compound & space group & method & remark & ΔHf [eV/atom] & experiment \\
\hline
Cs4InF5 & I4 & DFT-r2SCAN & - & -2.64 & - \\
rhombohedral Pt3S2 & R32, rhombohedral & r²SCAN-L & - & -0.03 & - \\
monoclinic Al2AgLiTe2Se2 & C2, monoclinic & DFT-PBEsol & - & -0.62 & - \\
orthorhombic Co4Y2SiGeAs2 & Amm2, orthorhombic & DFT-HSE06 & - & -0.71 & - \\
MgPtPdAu & Pmmm & DFT-PBEsol & - & -0.53 & - \\
cubic Sr4TeS3 & Pm-3m, cubic & DFT (LDA) & doubtful: it includes the strain energy of another functional's geometry & -2.09 & - \\
trigonal Al2Ga3Lu & P-3m1, trigonal & MS2 & - & -0.30 & - \\
hexagonal Be2Cs2PAs & P-6m2, hexagonal & DFT-PBEsol & - & -0.33 & - \\
rhombohedral Cd3ZnS2Se2 & R3m, rhombohedral & r²SCAN+rVV10 & - & -0.69 & - \\
trigonal PtVS3Te & P3m1, trigonal & DFT (LDA) & doubtful: it includes the strain energy of another functional's geometry & -0.57 & - \\
tetragonal AuCs3Br2 & I4/mmm, tetragonal & mBEEF & - & -1.55 & - \\
triclinic FeInCl6 & P-1, triclinic & DFT-r2SCAN & - & -1.16 & - \\
PNSe & P32 & r²SCAN+D4 & - & -0.03 & - \\
MgCdPd3Si & R3m & DFT-r2SCAN & - & -0.59 & - \\
rhombohedral CuFeSr2O6 & R-3, rhombohedral & rev-vdW-DF2 & doubtful: it includes the strain energy of another functional's geometry & -1.91 & - \\
trigonal Mo2Zr3TiC3 & P3m1, trigonal & DFT-r2SCAN & - & -0.50 & - \\
TiRuNiAl & P4mm & DFT-PBEsol & - & -0.67 & - \\
tetragonal Ta2Y2GeSi & P4mm, tetragonal & PET-OMat-S (machine-learned potential) & - & -0.61 & - \\
tetragonal Ga4InN5 & I-4m2, tetragonal & DFT-PBEsol & - & -0.43 & - \\
monoclinic CaK2Br4 & C2/m, monoclinic & DFT-PBEsol & - & -2.00 & - \\
tetragonal Au4AgCa2Sb3 & P-4m2, tetragonal & DFT-r2SCAN & - & -0.48 & - \\
trigonal Hf3C2O & P-3m1, trigonal & r²SCAN+D3(BJ)-ATM & - & -1.71 & - \\
trigonal CaBa2Se3 & P-3m1, trigonal & PET-OMat-S (machine-learned potential) & - & -2.00 & - \\
tetragonal Pt3Si & I4/mcm, tetragonal & DFT-r2SCAN & - & -0.49 & Pt3Si (phase not stated): formation enthalpy = -211 kJ/mol (298 K) \\